Ge₂HfSi₂Zr (C2) / DFT (PBE) / density of states within about 0.2 eV of the Fermi energy: 0.323 states/eV per atom
beta-Sn (I41/amd), +2% biaxial strain in the (001) plane / DFT (PBE) / density of states within about 0.2 eV of the Fermi energy: 0.484 states/eV per atom / ⟨v_F⟩: 12.64 10⁵ m/s